Simulation summary

Formula & Space group & Case & Functional & Distance from the Pd atom to its nearest neighbour, N (charge 0) [Å] & Displacement of the Pd atom from the lattice site (charge 0) [Å] & Distance from the Pd atom to its nearest neighbour, N (charge -2) [Å] & Displacement of the Pd atom from the lattice site (charge -2) [Å] & Distance from the Pd atom to its nearest neighbour, N (charge -3) [Å] & Displacement of the Pd atom from the lattice site (charge -3) [Å] \\
\hline
Al$_7$BN$_8$ & Cm & Pd$_{Al}$ defect, ordered alloy, Wyckoff position 4b, coordinated by 4 N at an average distance of 1.90 Å & r²SCAN & 2.06 & 0.34 & 2.09 & 0.51 & 2.10 & 0.63 \\